Computed values

PBEsol gives Ca₄H₆BrCl (C2/m) ((010) in-plane biaxial strain of +0.75%) a static dielectric constant of 14.2.